- Ni₂VTe₃ in #11, nanosheet, 2-layer: LDA calculated bandgap 0.00 eV
- Al₂In₂PSb₃ in #35: PBEsol (remark: doubtful: the gap is so narrow that the bands may be inverted) hole effective mass m_h* harmonically averaged over directions 0.093 m₀
- AlGaSc in #62: LDA (remark: doubtful: it includes the strain energy of another functional's geometry) E_f -0.57 eV/atom
- Ge₄HfSnO₈ in #10, neutral Ge vacancy defect (Vac_Ge) (site 1 of 2), 42-atom simulation cell: HSE06 calculated width of the largest electronic gap close to E_F 1.620 eV, calculated electronic gap between occupied and empty levels 1.620 eV
- CuNb₄Si in #124, Pt on the Cu site (Pt_Cu), 1 of 4 replaced: rMS-RPBEl (remark: doubtful: it includes the strain energy of another functional's geometry) substitutional energy -1.56 eV
- La₄CSe₃ in #13: HSE06 density of states within about 0.4 eV of the Fermi energy 0.314 states/eV per atom
- VMgO₃ in #63, Sc on the vanadium site (Sc_V), 1 of 8 replaced: r2SCAN+rVV10 (remark: doubtful: the cell's symmetry or starting geometry may have kept it from a lower structure) substitutional energy -1.06 eV
- half-Heusler IrNbGe: DD-r2SCANH calculated width of the largest electronic gap close to E_F 1.187 eV, calculated electronic gap between occupied and empty levels 1.187 eV
- Ag₃Te₂(001) surface in #113, t_film = 5.1 Å: HSE06 calculated bandgap 0.00 eV
- Sc2GeN in P63/mmc: PBEsol (remark: without LO-TO splitting) ω_max(Γ) 488 cm⁻¹
- Ni₂Zr₃Si₄(010) surface in #12, t_film = 7.8 Å: HSE12s (remark: doubtful: it includes the strain energy of another functional's geometry) surface energy per unit area 2.10 J/m²
- HfS₂ in #166: HSE12 calculated min. direct gap 3.155 eV
- NiSr₂O₃Cl, (100)-cut slab, thickness of about 8 Å, with substitution of the outermost Ni by V: r2SCAN magnetization M 0.21 μB/atom
- Sn₃Se₄(110) surface in #12, t_film = 11.5 Å: r2SCAN+D3(BJ)-ATM surface energy per unit area 0.32 J/m²
- RuLaBa₂O₆ in #148, Ti on the Ba site (Ti_Ba), 1 of 8 replaced: HLE16 (remark: not the ground state) calculated width of the largest electronic gap close to E_F 0.987 eV, calculated electronic gap between occupied and empty levels 0.000 eV
- AlTl₂NaF₆ in #225, Hg on the Tl site (Hg_Tl), 1 of 8 replaced: PET-OMat-S+D3(BJ) (machine-learned potential) substitutional energy 2.37 eV